Computed values

At the LDA level, BaLaPd$_2$As$_2$ [P$\bar{3}$m1] shows an average DOS within approximately ±0.2 eV of the Fermi level of 0.290 states/eV per atom. According to r2SCAN, HfTa$_2$Ge$_2$ [P4/mbm] (+1% uniaxial strain along [110]) has a mean lateral strain ε$_{lat}$ of -0.274 %. According to PBEsol, Sr$_2$MgSn$_3$ [Cm] has a Debye characteristic temperature from elastic data of 200.1 K. At the LDA level, TaNi [Pm$\bar{3}$m] (remark: doubtful) shows an avg. Fermi velocity v$_F$ of 3.653 10⁵ m/s.